compound	space group	method	result
tetragonal Cu₂MgNd₂	P4/mbm	r2SCAN	mean on site force constant (Nd) 71 N/m; mean on site force constant (Mg) 46 N/m; mean on site force constant (Cu) 52 N/m
ferroelectric lithium niobate	R3c	r2SCAN	mean on site force constant (Li) 48 N/m; mean on site force constant (Nb) 511 N/m; mean on site force constant (O) 216 N/m
calcium hydroxide-II	-	r2SCAN	mean on site force constant (Ca) 138 N/m; mean on site force constant (O) 334 N/m; mean on site force constant (H) 268 N/m
monoclinic Pt₅Se₄	P2₁/c	r2SCAN	mean on site force constant (Pt) 221 N/m; mean on site force constant (Se) 189 N/m
triclinic Ba₂C₄O₄N₄	P1̄	r2SCAN	mean on site force constant (Ba) 89 N/m; mean on site force constant (C) 872 N/m; mean on site force constant (O) 389 N/m; mean on site force constant (N) 583 N/m
Sb2O3	Pccn	r2SCAN	mean on site force constant (Sb) 292 N/m; mean on site force constant (O) 195 N/m
orthorhombic Sr₄Ba₃O₇	Immm	r2SCAN	mean on site force constant (Ba) 108 N/m; mean on site force constant (Sr) 99 N/m; mean on site force constant (O) 72 N/m
orthorhombic Sn₂IrCa	Cmcm	r2SCAN	mean on site force constant (Ca) 68 N/m; mean on site force constant (Ir) 145 N/m; mean on site force constant (Sn) 127 N/m
tetragonal V₂ZnO₄	I4₁/a	r2SCAN+U	mean on site force constant (Zn) 166 N/m; mean on site force constant (V) 310 N/m; mean on site force constant (O) 221 N/m
orthorhombic TiSrSi₂O₇	Cmcm	r2SCAN	mean on site force constant (Sr) 88 N/m; mean on site force constant (Ti) 509 N/m; mean on site force constant (Si) 774 N/m; mean on site force constant (O) 326 N/m
cubic Cs₂Ba₂C₃O₉	I2₁3	r2SCAN	mean on site force constant (Cs) 38 N/m; mean on site force constant (Ba) 103 N/m; mean on site force constant (C) 868 N/m; mean on site force constant (O) 359 N/m
orthorhombic Fe₂Sr₃O₅	Immm	r2SCAN+U	mean on site force constant (Sr) 122 N/m; mean on site force constant (Fe) 192 N/m; mean on site force constant (O) 129 N/m
orthorhombic ThMnTe₃	Cmcm	r2SCAN+rVV10	mean on site force constant (Mn) 55 N/m; mean on site force constant (Th) 125 N/m; mean on site force constant (Te) 89 N/m
rhombohedral ZrLa₂SrO₆	R3	r2SCAN	mean on site force constant (Sr) 147 N/m; mean on site force constant (La) 188 N/m; mean on site force constant (Zr) 340 N/m; mean on site force constant (O) 139 N/m
double perovskite OsInCa₂O₆	-	r2SCAN	mean on site force constant (Ca) 123 N/m; mean on site force constant (In) 272 N/m; mean on site force constant (Os) 622 N/m; mean on site force constant (O) 193 N/m
rhombohedral PrBa₂SbO₆	R3̄	r2SCAN	mean on site force constant (Ba) 85 N/m; mean on site force constant (Pr) 252 N/m; mean on site force constant (Sb) 568 N/m; mean on site force constant (O) 167 N/m
orthorhombic BaB₂S₃O₁₃	Pnma	r2SCAN	mean on site force constant (Ba) 98 N/m; mean on site force constant (B) 482 N/m; mean on site force constant (S) 1276 N/m; mean on site force constant (O) 412 N/m
MgZnTe2	I-42d	r2SCAN+rVV10	mean on site force constant (Mg) 83 N/m; mean on site force constant (Zn) 83 N/m; mean on site force constant (Te) 109 N/m
K2CrH2F8	P21/c	r2SCAN+U	mean on site force constant (K) 39 N/m; mean on site force constant (Cr) 615 N/m; mean on site force constant (H) 209 N/m; mean on site force constant (F) 166 N/m
tetragonal thulium pyrogermanate (Tm₂Ge₂O₇)	P4₁2₁2	r2SCAN	mean on site force constant (Tm) 254 N/m; mean on site force constant (Ge) 584 N/m; mean on site force constant (O) 260 N/m
petedunnite (ZnCaSi₂O₆)	-	r2SCAN	mean on site force constant (Ca) 130 N/m; mean on site force constant (Zn) 145 N/m; mean on site force constant (Si) 727 N/m; mean on site force constant (O) 315 N/m
monoclinic GaYO₃	C2/c	r2SCAN	mean on site force constant (Y) 236 N/m; mean on site force constant (Ga) 358 N/m; mean on site force constant (O) 213 N/m
VPd2	Immm	r2SCAN	mean on site force constant (V) 118 N/m; mean on site force constant (Pd) 156 N/m
orthorhombic RuCaO₄	Pbcn	r2SCAN	mean on site force constant (Ca) 108 N/m; mean on site force constant (Ru) 643 N/m; mean on site force constant (O) 217 N/m